Computed values

Q: What does r²SCAN ΔSCF on r²SCAN+rVV10 geometries give for a surface Ni atom (bonded to 4 Si, and to S of the adsorbate; 0.1 Å above the adsorbate-free surface's top heavy atom) beside intact adsorbed COS on clean NiSi(010) (Pnma setting, b the shortest axis) (coverage 0.89 per nm²) (remark: its lab check passed, but had no case like this; the thin slab distorts; the surface is metastable, as it has a lower form)?
A: The Ni 2p3/2 core-level shift with respect to the substrate line is -0.79 eV, the Ni 2p3/2 initial-state shift vs. the substrate line is -0.78 eV and the ΔBE_final(Ni 2p3/2) vs. substrate peak is -0.01 eV.